DFT results

elpasolite-type K2LiFeF6 (Fm-3m), bromine-on-fluorine substitution (Br_F), 1 in 24 by HSE06 => average nearest-neighbor distance at the 2-coordinate dopant site 2.529 angstrom, change in average atomic volume 8.389 %